Computed values

We ran DD-RSH-CAM on a native O interstitial in Bi2Si2O7 [C2/m] (remark: further charges may be stable) and found that its (0/+) CTL above the VBM is 0.70 eV, its (0/+) CTL below the CBM is 3.82 eV, its (2−/0) CTL above the VBM is 2.12 eV and its (2−/0) CTL below the CBM is 2.40 eV. When the (100) surface of GaIrO4 [I41md] (ending in O over GaIrO2) is calculated with r²SCAN, the vacuum work function is 6.28 eV. When a N vacancy defect in ordered Sc0.25Ga0.75N [Cm] (on the 2a site, fractional coordinates 0.06, 0, 0.71) is calculated with r²SCAN with HSE06 band edges (remark: further charges may be stable), the ZPL energy for electron capture by the +2 charge state is 2.48 eV, the E_rel (e⁻ capture at q = +2) is 0.75 eV, the avg. phonon energy (e⁻ capture at q = +2) is 41 meV, the lower limit of the Huang-Rhys parameter for electron capture at q = +2 is 18.5, the classical nonradiative multiphonon (NMP) barrier for electron capture in charge state +2 is 1.00 eV and the PL band maximum ħω_max for radiative capture of a CBM electron in charge state +2 is 1.73 eV. When ZnS(10-10) [P3m1] (Zn2S2 termination above Zn3S3, from the bulk band edges) is calculated with HSE, the electron affinity (EA) is 3.57 eV. As measured, ZnS (cubic, F-43m) has an electron affinity of 3.9 eV (298 K). We ran r²SCAN with HSE06 band edges on an As-on-P substitution in ZnP4 [P4_12_12] (8b lattice site, (x, y, z) = (0.01, 0.9, 0.13), growth limit where this defect forms most easily) and found that its defect formation energy E^f for a mid-gap Fermi level is 0.22 eV. When a Te-on-Sb substitution in ordered RbSbSe1.5S0.5 [P1] (at (0.57, 0.44, 0.99) on Wyckoff site 1a, growth optimized to form this defect) is calculated with r²SCAN+rVV10 with HSE06 band edges, the defect formation energy E^f for a mid-gap Fermi level is 0.33 eV. When the (100) surface of Cr3Rh [Pm-3n] (ending in half a plane of Cr over Cr2Rh) is calculated with r²SCAN, the surface energy per unit area is 2.24 J/m^2. We ran r²SCAN+rVV10 on ordered SnTe0.5Se0.5(10-11) [R3m] (half a layer of Se termination above Sn) and found that its vacuum work function is 3.94 eV. We ran r²SCAN on a learned potential's paths on Ag interstitial migration in Ag2CdGeS4 [Pmn2_1] (ion charge: 1, path: the easiest) and found that its E_mig is 0.24 eV. When Ge vacancy in Bi2GeO5 [Cmc21] is calculated with r²SCAN with HSE06 band edges, the unpaired electron count at charge +3 is 1, the unpaired electron count at charge +2 is 0.00, the unpaired electron count at charge 0 is 2 and the unpaired electron count at charge -4 is 0.00. We ran r²SCAN on Sc9Ga3O2(10-10) [P-3m1] (2 Sc termination above ScGaO, 2 Sc and ScGaO) and found that its vacuum work function is 3.31 eV. We ran PBE0 on a C-on-O substitution neighboring a Mg-on-In substitution in bixbyite In2O3 (remark: C_O–Mg_In(+3) has rearranged away from the named sites) and found that its metastable (3+/4+) CTL above the VBM is 1.96 eV. When O vacancy in Pr2MoB2O9 [P-1] (site 2i at 0.36 0.06 0.38) is calculated with HSE (remark: further charges may be stable; 4f levels left out), the (+/2+) CTL above the VBM is 2.10 eV, the (+/2+) CTL below the CBM is 2.64 eV, the (0/+) CTL above the VBM is 3.33 eV and the (0/+) CTL below the CBM is 1.40 eV. When ScAg4(121) [I4/m] (ScAg4 termination above ScAg4) is calculated with r²SCAN, the half the trace of the surface stress tensor (tensile positive) is 1.2 N/m. We ran r²SCAN on the (111) surface of Pt2CuAl [P4/mmm] (ending in Pt2CuAl over Pt2CuAl) and found that its vacuum work function is 5.09 eV. When Ca2HfSnN4(111) [P2/m] (2 N termination above Ca2HfSn, from the bulk band edges) is calculated with r²SCAN, the E_vac − E_VBM is 3.79 eV.